First-principles data

1. BiRhBr6, neutral Rh vacancy in a sheet, 32-atom cell: r²SCAN height between the outermost atoms 3.578 Å, mean outward shift of the defect site's first shell of neighbours 0.326 Å, largest shift of a host atom 0.464 Å
2. Bi₃InSb₂Te₉, neutral V_{Te} defect (site 7 of 9) in a sheet, 30 atoms per supercell: HSE height between the outermost atoms 7.478 Å, mean outward shift of the defect site's first shell of neighbours -0.062 Å, largest shift of a host atom 0.266 Å
3. In2TeS, neutral In vacancy (next to 1 In and 3 S) in a sheet, 36-atom cell: r²SCAN height between the outermost atoms 5.655 Å, mean outward shift of the defect site's first shell of neighbours -0.691 Å, largest shift of a host atom 1.719 Å
4. Bi₂S₂Se, neutral V_{Bi} defect in a sheet, 35 atoms per supercell: r²SCAN height between the outermost atoms 6.803 Å, mean outward shift of the defect site's first shell of neighbours 0.131 Å, largest shift of a host atom 0.252 Å
5. SSi, neutral V_{S} defect in a sheet, 48 atoms per supercell: r²SCAN height between the outermost atoms 4.209 Å, mean outward shift of the defect site's first shell of neighbours -0.190 Å, largest shift of a host atom 0.389 Å
6. Br₆CdMn₂, neutral V_{Mn} defect in a sheet, 36 atoms per supercell: GGA-PBEsol height between the outermost atoms 3.091 Å, mean outward shift of the defect site's first shell of neighbours 0.110 Å, largest shift of a host atom 0.201 Å
7. InS₃Sc, neutral V_{Sc} defect in a sheet, 20 atoms per supercell: HSE height between the outermost atoms 7.515 Å
8. Hf₂NbTe₆, neutral V_{Te} defect (next to 1 Hf and 2 Nb) in a sheet, 27 atoms per supercell: r²SCAN height between the outermost atoms 3.765 Å, mean outward shift of the defect site's first shell of neighbours 0.448 Å, largest shift of a host atom 0.537 Å
9. GeSb₂Te₄, neutral V_{Te} defect (next to 6 Sb) in a sheet, 28 atoms per supercell: r²SCAN height between the outermost atoms 11.09 Å, mean outward shift of the defect site's first shell of neighbours -0.144 Å, largest shift of a host atom 0.346 Å
10. ordered GeSe₀.₅Te₀.₅ (No. 26), 2D form, 2-layer stack: r2SCAN+rVV10 height between the outermost atoms 8.828 Å, mean spacing of the layers 6.041 Å
11. Pd₂Se₃, neutral V_{Pd} defect in a sheet, 20 atoms per supercell: r²SCAN height between the outermost atoms 3.873 Å, mean outward shift of the defect site's first shell of neighbours -0.011 Å, largest shift of a host atom 0.150 Å
12. Hf2TiTe6, neutral Ti-on-Te antisite (next to 3 Hf) in a sheet, 27-atom cell: r²SCAN height between the outermost atoms 3.641 Å, mean outward shift of the defect site's first shell of neighbours 0.249 Å, largest shift of a host atom 0.443 Å